silanol-terminated SiO2(101) in the α-cristobalite structure, α_OH = 4.9 OH/nm² (single silanols only), reaction O-HfCl3* + HCOOH → O-HfCl2(O2CH)* + HCl (co-reactant's ligand exchange; following O-H* + HfCl4 → O-HfCl3* + HCl; the grafted Hf is bonded to one O and one OH of the surface), slab model with a 1.63 nm² lateral cell by transition-state theory on rev-vdW-DF2//r²SCAN+rVV10 (remark: r2SCAN+rVV10 missed its lab check on barriers; the products lie above the transition state; the saddle may be that of another motion) → log10 of the rate in s⁻¹ per unoccupied site for gas-phase reactant at 1 Torr crossing the barrier at 100 °C 3.3, log10 of the rate in s⁻¹ per unoccupied site for gas-phase reactant at 1 Torr crossing the barrier at 200 °C 2.8, log10 of the rate in s⁻¹ per unoccupied site for gas-phase reactant at 1 Torr crossing the barrier at 300 °C 2.5, log10 of the rate in s⁻¹ per unoccupied site for gas-phase reactant at 1 Torr crossing the barrier at 400 °C 2.3, log10 of the rate constant in s⁻¹ from the adsorbed state at 100 °C 3.4, log10 of the rate constant in s⁻¹ from the adsorbed state at 200 °C 5.4
Si(100)-(2×1) slab fully F-capped at the dimers, one F per dimer atom, etch step (*Si)2GeF2 + HF(g) → (*Si)GeF3 + *SiH (HF breaking the Ge-Si back bond; once the site has reacted with 1 F2; Ge in place of the reacting Si atom), periodic surface cell, 1.18 nm² in area by transition-state theory on HSE06-D3(BJ)//r²SCAN+rVV10 (remark: r2SCAN+rVV10 missed its lab check on barriers) → base-10 logarithm of the forward rate per unoccupied site in s⁻¹, from the gas at 1 Torr, 25 °C -23.5, base-10 logarithm of the forward rate per unoccupied site in s⁻¹, from the gas at 1 Torr, 250 °C -12.2, base-10 logarithm of the forward rate per unoccupied site in s⁻¹, from the gas at 1 Torr, 600 °C -6.1, log10 of the rate constant (s⁻¹) from the adsorbed state at 25 °C -17.8, log10 of the rate constant (s⁻¹) from the adsorbed state at 250 °C -4.9
Cl-terminated Si0.5Ge0.5(001)-(2×1), pseudomorphically strained to Si (−2.0%), reaction GeH4(g) + Cl* → H* + GeH3Cl(g) (exchange with a surface group; the two bonds swap partners) at a surface Si atom, slab model with a 2.36 nm² lateral cell by transition-state theory on RPBE//r²SCAN+rVV10 (remark: not checked against measurements; one random arrangement of the alloy) → log10 of the rate in s⁻¹ per unoccupied site for gas-phase reactant at 1 Torr crossing the barrier at 400 °C -13.1, log10 of the rate in s⁻¹ per unoccupied site for gas-phase reactant at 1 Torr crossing the barrier at 600 °C -9.3, log10 of the rate in s⁻¹ per unoccupied site for gas-phase reactant at 1 Torr crossing the barrier at 800 °C -6.9, log10 of the rate in s⁻¹ per unoccupied site for gas-phase reactant at 1 Torr crossing the barrier at 1000 °C -5.3